DFT results

Calculations on Ca4Mg49Al6 (space group P321) with r2SCAN yield a theoretical density of 1.87 g cm⁻³, an energy above the lowest-energy combination of other phases of 25 meV/atom, a cohesive energy E_c of 1.97 eV/atom and a N(E_F) of 0.37 per eV per atom.